Computed values

Q: What does DFT (PBEsol) give for N2O6Sr in #205?
A: The shear elastic modulus is 13 GPa and the tensile modulus is 35 GPa.
Experiment gives N2O6Sr (Pa-3) a shear modulus of 11.5 GPa (293 K, Hill average of single-crystal elastic constants) and a Young's modulus of 36 GPa (298 K, Hill average of single-crystal elastic constants).